Calculated properties

Mg2VO4 in I41/amd; DFT (r2SCAN); net magnetic moment μ: 0.1 Bohr magnetons per atom
Mo2Se3Te, nanosheet; DFT-PBEsol; theoretical VBM–CBM gap: 1.3 eV
Sn2GeSiO8 in Cmmm, orthorhombic, +1.5% [010] uniaxial strain; rigid-ion Morse (force field); E(ε) − E(0): 3.342 meV per atom; uniaxial normal stress (compression negative): 6.760 GPa
WTiSi2 in Pm, monoclinic, +1.6% [100] uniaxial strain; DFT-PBEsol; theoretical VBM–CBM gap: 0.0 eV